Calculated properties

compound  space group  method  result
SrYGa  P4/nmm  AM05  atomic volume 31.3 A^3/atom
Cd₃Hg₂Zn₃S₈  P3m1  r2SCAN+D4  theoretical bandgap 1.00 eV